r²SCAN+U+rVV10 shifted to the HSE06 gap predicts that rubidium cadmium nickel chloride (RbCdNiCl6) in C2, no. 5 has a principal refractive index at 589 nm (25° from a) of 1.56, a refractive index at 589 nm for light polarized along b of 1.99 and a refractive index at 589 nm at 22° to the c axis of 1.76.

r²SCAN predicts that Ag5F2S2 in C2/m, no. 12 has an ε1 at 633 nm of 3.5 and a dielectric loss factor ε″ at 633 nm wavelength of 1.7.